{"formula": "gas-phase reaction Cr(Me-amd)3 + H2O → Cr(OH)(Me-amd)2 + HMe-amd", "case": "Me-amd: N,N'-dimethylacetamidinato", "xc": "ωB97M(2)//PBE0-D3(BJ)", "remark": "not checked against measurements; the saddle lies below the separated products; a lower saddle may have been missed; the barrier from the reactants' complex may be much higher", "enthalpy of activation at 298 K (one step, relative to separated reactants) [kJ mol⁻¹]": 25.1}